First-principles data

According to r²SCAN, ordered ZnS$_{0.2}$Se$_{0.4}$Te$_{0.4}$ (space group No. 44) (-1.6% uniaxial strain along [100]) has an average volume per atom of 24.1 Å³ per atom.
At the PBE+D3(BJ) level, 1T-HfS2 (space group P-3m1) (+3% biaxial strain in the (0001) plane, other dimensions held) shows an energy relative to the unstrained structure of 19.29 meV/atom and an average in-plane stress (tensile positive) of 4.630 GPa.
According to MS2, TiMo$_{3}$Ge$_{8}$ (space group No. 6) (-3% uniaxial strain along [100]) has a N(E) within ~0.4 eV of E$_{F}$ of 0.368 states/eV per atom.
According to PBE+D3(BJ), tetragonal Al1 Cl2 Pd3 Zr2 (space group I-4m2) (at 0.5 GPa) has an a-axis length of 3.481 angstrom, a unit-cell parameter c of 26.04 angstrom, a density of 6.313 g/cm^3, a mean nearest-neighbour distance of 2.584 angstrom, a d$_{min}$(Pd–first shell) of 2.461 angstrom and a longest Pd–X distance (X = first-shell neighbor) of 2.745 angstrom.